## Co$_{2}$Ti$_{4}$ScY (Pm, No. 6), P = 10 GPa
PET-MAD-S 1.6 (machine-learned potential) results
volume per atom: 16.2 Å³ per atom

## strontium metatantalate (P4/mmm, No. 123), (001) in-plane biaxial strain of +1%
PET-OMAD-S (machine-learned potential) results
strain energy: 3.662 meV atom⁻¹
mean biaxial stress (tension positive): 4.233 GPa

## In2AlGaSe6 (P1), +1.5% uniaxial strain along [001]
HSE06 hybrid DFT results
length of lattice vector a: 6.973 Å
lattice parameter b: 6.988 Å
c-axis length: 7.112 Å
density ρ: 4.758 g/cc
average nearest-neighbor distance: 2.414 Å
shortest Se–X distance (X in the first shell): 2.322 Å

## Bi$_{4}$Sb$_{2}$S$_{9}$ (Cm, No. 8)
rev-vdW-DF2 results
directional harmonic mean hole mass ⟨1/m$_{h}$*⟩⁻¹: 0.428 m_0